When the reaction AlH(CH3)2Cl* + Cu* → AlH(CH3)Cl* + Cu(CH3)* on Al-terminated θ-CuAl2(001) is calculated with optB88-vdW//rev-vdW-DF2 (remark: the same calculation in rev-vdW-DF2 missed its lab check; an adsorbate has partly split; the surface itself rearranges; further bonds break past the saddle), the Ea relative to separately adsorbed reactants is 0.94 eV.
We ran LAK on r²SCAN geometries on diamond:N (Fd-3m host, 0.781% N occupancy of the C sites, 1.4×10²¹ dopants per cm³) (regular array of uncharged dopant atoms, r2SCAN-optimized cell of the undoped host, site point group 3m, spin-orbit effects omitted) (remark: not checked against measurements; one dopant per cell can't show mixed charge states) and found that its free carriers per dopant in the host bands is 0.00.